r2SCAN ΔSCF on r2SCAN+rVV10 geometries gives an F atom (bonded to Ta; F-Ta 1.87 Å; one of 4 alike) of intact adsorbed TaF5 on OH-terminated α-cristobalite SiO2(101) bearing 4.9 single Si–OH groups per square nanometer (at a coverage of 0.61/nm²) (remark: not checked against measurements) a ΔBE F 1s vs. gaseous TaF5 reference averaged over 5 F atoms bonded to Ta of -1.50 eV, an initial-state term of the F 1s core-level binding-energy shift relative to F with an Ta neighbour in gaseous TaF5, averaged over 5 such atoms of -0.72 eV and a ΔBE_final(F 1s) vs. F bonded to Ta in gas-phase TaF5, averaged over 5 atoms of this kind of -0.78 eV.
r2SCAN ΔSCF on r2SCAN+rVV10 geometries predicts that an F atom (bonded to C; one of 6 alike) of intact adsorbed hexafluorobutadiene on p(2×2) asymmetric-dimer reconstruction of clean Si(100) (at a coverage of 0.85/nm²) (remark: not checked against measurements) has a ΔBE F 1s vs. gaseous C4F6 reference averaged over 6 F atoms bonded to C of -3.28 eV, an initial-state term of the F 1s core-level binding-energy shift relative to F with an C neighbour in gaseous C4F6, averaged over 6 such atoms of -1.32 eV and a ΔBE_final(F 1s) vs. F bonded to C in gas-phase C4F6, averaged over 6 atoms of this kind of -1.96 eV.
HSE06 ΔSCF on r2SCAN+rVV10 geometries predicts that an F atom (bonded to In of the surface) of reacted NF3 (split into N (on In and P), 2 × F (on P) and F (on In)) on clean InP(110) (at a coverage of 0.68/nm²) (remark: not checked against measurements; other products may be lower) has a F 1s XPS chemical shift referenced to the F atom bonded to N in the free NF3 molecule of -7.31 eV.
r2SCAN ΔSCF on r2SCAN+rVV10 geometries gives an F atom (bonded to Hf of the surface; accepting an H bond from O) of reacted XeF2 (split into Xe (with no bond to the surface) and 2 × F (on Hf)) on hydroxylated monoclinic HfO2(001) surface (7.6 bridging OH/nm²) (at a coverage of 0.95/nm²) (remark: not checked against measurements; other products may be lower) a F 1s XPS chemical shift referenced to the F atom bonded to Xe in the free XeF2 molecule of -2.90 eV, a F 1s CLS in the initial-state approximation, relative to F bonded to Xe in isolated XeF2 molecules of -1.92 eV and a final-state effect on the F 1s core-electron binding energy shift from F bonded to Xe in gaseous XeF2 of -0.98 eV.